First-principles data

## gaseous NiBr(NH2), name: amidobromonickel
ωB97M-V//ωB97X-D3(BJ) results
Ni 3d weight in the excess-electron MO of the relaxed anion: 83 %
Ni 4s weight in the excess-electron MO of the relaxed anion: 15 %
RMS radius of the excess-electron orbital in the relaxed anion: 1.0 Å

## gaseous NiO(OH), name: hydroxooxonickel
ωB97M-V//ωB97X-D3(BJ) results
Ni 3d weight in the excess-electron MO of the relaxed anion: 63 %
Ni 4s weight in the excess-electron MO of the relaxed anion: 27 %
O 2p weight in the excess-electron MO of the relaxed anion: 9 %
RMS radius of the excess-electron orbital in the relaxed anion: 1.1 Å